Simulation summary

B3LYP-D4/C-PCM with no outer waters predicts that the [In(CN)(H2O)5]2+ cation in aqueous media (octahedral, singlet, ligand bound by 1 C; ligand, in any protonation state: cyanide) has an In–C bond distance to the ligand of 2.176 Å, a shortest In–Ow bond distance of 2.229 Å and a longest In–OH2 bond length of 2.239 Å.